Calculated properties

Within r2SCAN+SOC, electrons in BiIn2S4 (space group Imma) (remark: The undoped crystal's own electrons and holes change the coefficient by 10 μV/K or more up to 10²¹ per cm³ at 300 K, up to 10²¹ at 600 K and up to 10²¹ at 900 K, and the second set's often at heavier doping and lower temperature too. Those values hang on the overlap, and on giving electrons and holes the same relaxation time. r2SCAN can close a real gap. HSE06 gives these bands no gap) is found to have a S (300 K, doping 1e+18 cm⁻³) of -3 uV/K, a S (300 K, doping 1e+19 cm⁻³) of -3 uV/K, a S (300 K, doping 1e+20 cm⁻³) of -3 uV/K and a S (300 K, doping 1e+21 cm⁻³) of -1 uV/K. Electrons in the conduction band of Ag8Te3Se (space group P1) was studied in HSE06+SOC, where its S (300 K, doping 1e+18 cm⁻³) equals -295 uV/K, its S (300 K, doping 1e+19 cm⁻³) equals -120 uV/K and its S (300 K, doping 1e+20 cm⁻³) equals -30 uV/K.